DFT results

rock salt calcium oxide; the study of doping limits (r2SCAN, against HSE06's band edges); p-type doping limit relative to the valence band maximum: -0.06 eV; n-type pinning energy below the CBM: -0.307 eV
Cs8Cu16AuV7Se32 (P1); r2SCAN+rVV10; theoretical density: 5.17 g/cm^3; E_compound − E_competing phases: 29 meV/atom; atomization energy per atom: 3.85 eV atom⁻¹